DFT results

Q: What does r2SCAN+U give for Cr2SiO4 (chromium(II) orthosilicate) [I-42m]?
A: The net moment is 0.0 μB per atom.

Task: estimate the r2SCAN+U result for Ni19O21 [Immm].
Answer: volume 9 Å³ per atom